Simulation summary

Crystal, Space group, Theory, Result
Y2Zn6Ga, P-3m1, DFT-LDA, N(E) within ~0.2 eV of E_F 0.581 states/eV per atom
L10 TaIr, -, vdW-DF3-opt1, enthalpy of formation -0.59 eV per atom